Simulation summary

formula  symmetry  case  theory  result
La2Ag2Al  Immm  -  DFT (LDA)  calculated band gap 0.00 eV
CoPt2NiSi2  R3m  +1.5% biaxial strain in the (0001) plane, other dimensions held  SCAN+rVV10  density of states within about 0.2 eV of the Fermi level 0.355 states/eV per atom; energy relative to the unstrained cell 10.08 meV/atom; mean in-plane stress, positive in tension 7.719 GPa